DFT results

We ran r²SCAN+rVV10//rev-vdW-DF2 on Ru(C2H5)Cp(CO)2 adsorbed on Ru(0001) precovered with 7.5 NH per nm² (surface cell area 1.59 nm²) (remark: the same calculation in rev-vdW-DF2 missed its lab check on clean surfaces; the layer has a lower arrangement that the search missed) and found that its shift in adsorption energy vs. the clean surface (positive if weaker) is 0.78 eV.
We ran rev-vdW-DF2 on SiH3SiHSiH3 on the Ni-terminated (100) surface of δ-Ni2Si (axes b < a < c) bearing 2.9 CH2CHCH2 species per nm² (surface cell area 1.05 nm²) (remark: this method missed its lab check on clean surfaces; the layer rearranges into a higher form than its reference, and a lower one may exist; an adsorbate has partly split; an adsorbed state may be short-lived; a bond is so stretched that an adsorbate may be little more than its pieces) and found that its shift in adsorption energy vs. the clean surface (positive if weaker) is 2.06 eV.
When SiH2CH3 adsorbed on Si-terminated CoSi2(111) precovered with 2.7 Me-amd per nm² (1.49 nm² cell, Me-amd: N,N'-dimethylacetamidinate) is calculated with RPBE//rev-vdW-DF2 (remark: the same calculation in rev-vdW-DF2 missed its lab check on clean surfaces; an adsorbed state may be short-lived; the layer has a lower arrangement that the search missed; the clean surface's cell may differ in width), the shift in adsorption energy vs. the clean surface (positive if weaker) is 0.35 eV.
We ran optB88-vdW//rev-vdW-DF2 on CH2OH adsorbed on the MeCp-precovered Ir(211) surface (1.6 MeCp/nm²) (surface cell area 1.82 nm²) (remark: the same calculation in rev-vdW-DF2 missed its lab check on clean surfaces; an adsorbed state may be short-lived; the clean surface's cell may differ in width) and found that its shift in adsorption energy vs. the clean surface (positive if weaker) is 0.23 eV.
When Cu(dmap)2 adsorbed on Al-terminated θ-CuAl2(001) precovered with 5.5 C2H5 per nm² (1.83 nm² cell, dmap: 1-dimethylamino-2-propoxide) is calculated with optB88-vdW//rev-vdW-DF2 (remark: the same calculation in rev-vdW-DF2 missed its lab check on clean surfaces; the surface itself rearranges; the layer rearranges into a higher form than its reference, and a lower one may exist; an adsorbed state may be short-lived; it may split as it lands; a bond is so stretched that an adsorbate may be little more than its pieces; the clean surface was searched harder than the layer), the shift in adsorption energy vs. the clean surface (positive if weaker) is 3.77 eV.
When CH2CH2I on Cl-precovered Mo(110) (8.9 Cl/nm²) (surface cell area 1.12 nm²) is calculated with r²SCAN+rVV10//rev-vdW-DF2 (remark: the same calculation in rev-vdW-DF2 missed its lab check on clean surfaces; the layer rearranges into a higher form than its reference, and a lower one may exist; an adsorbed state may be short-lived), the shift in adsorption energy vs. the clean surface (positive if weaker) is 1.46 eV.
We ran RPBE//rev-vdW-DF2 on Rh(CH2CHCH2)(CO)2 on O-precovered Rh(211) (7.5 O/nm²) (surface cell area 1.07 nm²) (remark: the same calculation in rev-vdW-DF2 missed its lab check on clean surfaces; the layer rearranges into a higher form than its reference, and a lower one may exist; it binds differently on the clean surface) and found that its shift in adsorption energy vs. the clean surface (positive if weaker) is 2.10 eV.
When NiCp(NO) adsorbed on Al/Ni-terminated NiAl(110) precovered with 22.4 Ni per nm² (surface cell area 0.94 nm²) is calculated with rev-vdW-DF2 (remark: this method missed its lab check on clean surfaces; the surface itself rearranges; the layer rearranges into a higher form than its reference, and a lower one may exist; an adsorbed state may be short-lived; it binds differently on the clean surface), the shift in adsorption energy vs. the clean surface (positive if weaker) is -1.41 eV.
We ran RPBE//rev-vdW-DF2 on SiH3SiH2SiH2 on Si-terminated Mo3Si(110) with a preadsorbed PF3 density of 3.7 × 10¹⁴ cm⁻² (surface cell area 1.35 nm²) (remark: the same calculation in rev-vdW-DF2 missed its lab check on clean surfaces; an adsorbate has partly split) and found that its shift in adsorption energy vs. the clean surface (positive if weaker) is 1.35 eV.
We ran RPBE//rev-vdW-DF2 on SiHI2 adsorbed on Co/Si-terminated CoSi(100) precovered with 3.2 Me-amd per nm² (1.56 nm² cell, Me-amd: N,N'-dimethylacetamidinate) (remark: the same calculation in rev-vdW-DF2 missed its lab check on clean surfaces; the layer has a lower arrangement that the search missed; the clean surface's cell may differ in width) and found that its shift in adsorption energy vs. the clean surface (positive if weaker) is 2.23 eV.
When Ni(iPr-amd)2 adsorbed on Ni/Si-terminated NiSi(111) precovered with 0.6 iPr-amd per nm² (1.54 nm² cell, iPr-amd: N,N'-diisopropylacetamidinate) is calculated with RPBE//rev-vdW-DF2 (remark: the same calculation in rev-vdW-DF2 missed its lab check on clean surfaces; the surface itself rearranges; it binds differently on the clean surface), the shift in adsorption energy vs. the clean surface (positive if weaker) is 1.81 eV.